Computed values

At the r²SCAN level, rhombohedral Ba2Ca(BO3)2 (space group No. 166) shows a closest B–O contact distance of 1.38 Å, a closest Ca–O contact distance of 2.31 Å and a closest Ba–O contact distance of 2.80 Å.
At the r²SCAN level, La3Al4Si6 (space group P-3m1) shows a first-neighbor distance r(Si–Si) of 2.42 Å, a closest Al–Si contact distance of 2.51 Å and a closest La–Si contact distance of 3.10 Å.